CsBiO2 (C2/c) by r²SCAN+rVV10 → density ρ 6.63 g/cm³, cohesive energy 3.76 eV per atom
orthorhombic ordered ZnSn0.5Si0.5N2 (Pmn21, #31) by r2SCAN meta-GGA → density ρ 5.90 g/cm³, energy above the convex hull of competing phases 21 meV atom⁻¹, cohesive energy 4.26 eV per atom
CrHfAsO6 (P-31c) by r²SCAN+U → density ρ 7.11 g/cm³, energy above the convex hull of competing phases 16 meV atom⁻¹
rhombohedral Sb4 Te10 W3 Zr3 (R3m, #160) by r²SCAN+rVV10 → density ρ 8.83 g/cm³, energy above the convex hull of competing phases 160 meV atom⁻¹, cohesive energy 4.33 eV per atom